{"compound": "polar o-Hf0.5Zr0.5O2 co-doped with cation-site Al (6.25%) and anion-site F (3.12%)", "system": "stress-free, one quasi-random Hf15Zr15Al2O62F2 cell", "method": "DFT-LDA", "remark": "not checked against measurements", "Hill bulk modulus [GPa]": 217, "Hill shear modulus [GPa]": 106}
{"compound": "polar o-phase HfO2 (Pca2_1) doped with Sr on 3.12% of cation sites, with 1.56% of the O sites vacant for charge compensation and a further 1.56% vacant uncompensated", "system": "stress-free, one quasi-random Hf31SrO62 cell", "method": "r2SCAN+rVV10", "remark": "not checked against measurements", "Hill bulk modulus [GPa]": 213, "Hill shear modulus [GPa]": 110}